First-principles data

Q: What does r2SCAN+rVV10 give for the etch step (*Si)3Si• + CHF3(g) → (*Si)3SiF + CHF2(g) (the dangling bond taking F from CHF3) on H-Si(111) surface with each top Si atom singly terminated (periodic slab with a lateral area of 1.15 nm²) (remark: this method missed its lab check on barriers; semilocal DFT tends to lower or remove radicals' barriers)?
A: The activation barrier relative to the adsorbed reactants is 1.14 eV, the E(TS) − E(separated reactants) is 0.99 eV, the reverse activation energy relative to the adsorbed products is 1.53 eV and the overall activation energy (maximum energy rise from any state to any later state, desorption included) is 1.14 eV.